Calculated properties

aqueous conversion of [CeF3(OH)(H2O)3] (pentagonal bipyramidal, singlet) to [CeF3(OH)(H2O)] (trigonal bipyramidal, singlet), balanced by liquid water | ωB97M-V/SMD//B3LYP-D4 with no outer waters (remark: not checked against measurements) | standard Gibbs energy change at 25 °C: 5.7 kJ/mol
the aqueous conversion of [Fe(C4H2O4)(H2O)4]⁺ (octahedral, sextet, ligand bound by 2 carboxyl O) to [Fe(C4H3O4)(OH)(H2O)3]⁺ (octahedral, sextet, ligand bound by 2 carboxyl O, protonated at carboxyl O), balanced by liquid water; ligand, in any protonation state: maleate | LC-ωPBE-D3(BJ)/SMD//B3LYP-D4 with no outer waters (remark: not checked against measurements) | standard Gibbs energy change at 25 °C: 5.7 kJ/mol
aqueous conversion of [Co(C6H5N3)(OH)(H2O)4]²⁺ (octahedral, singlet, ligand bound by 1 ring N, protonated at ring N) to [Co(C6H4N3)(H2O)5]²⁺ (octahedral, quintet, ligand bound by 1 ring N), balanced by liquid water; ligand, in any protonation state: benzotriazole | PBE0-D3(BJ)/SMD//B3LYP-D4 with no outer waters (remark: not checked against measurements) | standard Gibbs energy change at 25 °C: -37.9 kJ/mol
aqueous conversion of [Cd(SO4)2(H2O)4]²⁻ (octahedral, singlet, ligand bound by 2 sulfuryl O) to [Cd(SO4)2(H2O)5]²⁻ (pentagonal bipyramidal, singlet, ligand bound by 2 sulfuryl O), balanced by liquid water; ligand, in any protonation state: sulfate | PBE0-D3(BJ)/SMD//B3LYP-D4 with no outer waters (remark: not checked against measurements) | standard Gibbs energy change at 25 °C: 26.2 kJ/mol
aqueous conversion of [Ni(HO2)(H2O)5]²⁺ (octahedral, quartet, ligand bound by 1 O, protonated at O) to [Ni(HO2)(H2O)5]²⁺ (octahedral, doublet, ligand bound by 1 O, protonated at O), ligand, in any protonation state: peroxide | PBE0-D3(BJ)/SMD//B3LYP-D4 with no outer waters (remark: not checked against measurements; a ligand is largely a radical, so the oxidation state is only formal) | standard Gibbs energy change at 25 °C: 8.2 kJ/mol
aqueous conversion of [Pt(C10H12N2O8)]²⁻ (square planar, singlet, ligand bound by 2 amine N and 2 carboxyl O) to [Pt(C10H12N2O8)(H2O)]²⁻ (square planar, singlet, ligand bound by 2 amine N and 1 carboxyl O), balanced by liquid water; ligand, in any protonation state: ethylenediaminetetraacetate | LC-ωPBE-D3(BJ)/SMD//B3LYP-D4 with no outer waters (remark: not checked against measurements) | standard Gibbs energy change at 25 °C: 26.0 kJ/mol
aqueous conversion of [ReO3(C2H4O2)(OH)] (distorted trigonal bipyramidal, singlet, ligand bound by 1 carboxyl O, protonated at carboxyl O) to [ReO3(C2H3O2)(H2O)] (octahedral, singlet, ligand bound by 2 carboxyl O), balanced by liquid water; ligand, in any protonation state: acetate | LC-ωPBE-D3(BJ)/SMD//B3LYP-D4 with no outer waters (remark: not checked against measurements) | standard Gibbs energy change at 25 °C: 3.9 kJ/mol
aqueous conversion of [Co(C6H12NO4)(H2O)2]⁺ (distorted octahedral, quartet, ligand bound by 2 alcohol OH, 1 amine N and 1 carboxyl O, protonated at coordinated alcohol O ×2) to [Co(C6H12NO4)(H2O)3]⁺ (octahedral, quartet, ligand bound by 1 alcohol OH, 1 amine N and 1 carboxyl O, protonated at alcohol O and coordinated alcohol O), balanced by liquid water; ligand, in any protonation state: bicinate | PBE0-D3(BJ)/SMD//B3LYP-D4 with no outer waters (remark: not checked against measurements) | standard Gibbs energy change at 25 °C: 20.5 kJ/mol
aqueous conversion of [Sr(C6H4O2)(OH)(H2O)6]⁻ (distorted capped square antiprismatic, singlet, ligand bound by 2 phenolic O) to [Sr(C6H4O2)(OH)(H2O)4]⁻ (capped trigonal prismatic, singlet, ligand bound by 2 phenolic O), balanced by liquid water; ligand, in any protonation state: catecholate | PBE0-D3(BJ)/SMD//B3LYP-D4 with no outer waters (remark: not checked against measurements) | standard Gibbs energy change at 25 °C: 6.7 kJ/mol
aqueous conversion of [Sr(SO4)(OH)(H2O)5]⁻ (dodecahedral, singlet, ligand bound by 2 sulfuryl O) to [Sr(SO4)(OH)(H2O)5]⁻ (square antiprismatic, singlet, ligand bound by 2 sulfuryl O), ligand, in any protonation state: sulfate | ωB97M-V/SMD//B3LYP-D4 with 12 explicit outer waters and a learned potential's vibrations (remark: not checked against measurements; unsure by about 10 kJ/mol) | standard Gibbs energy change at 25 °C: 3.0 kJ/mol
the aqueous conversion of [VF4(OH)(H2O)]⁻ (octahedral, doublet) to [VF4(OH)]⁻ (trigonal bipyramidal, doublet), balanced by liquid water | PBE0-D3(BJ)/SMD//B3LYP-D4 with no outer waters (remark: not checked against measurements) | standard Gibbs energy change at 25 °C: -4.4 kJ/mol
aqueous conversion of [Fe(C6H15NO3)(H2O)5]³⁺ (octahedral, sextet, ligand bound by 1 alcohol O, protonated at alcohol O ×2 and amine N) to [Fe(C6H15NO3)(H2O)4]³⁺ (octahedral, sextet, ligand bound by 1 alcohol O and 1 alcohol OH, protonated at alcohol O, amine N and coordinated alcohol O), balanced by liquid water; ligand, in any protonation state: triethanolamine | ωB97M-V/SMD//B3LYP-D4 with no outer waters (remark: not checked against measurements) | standard Gibbs energy change at 25 °C: 15.6 kJ/mol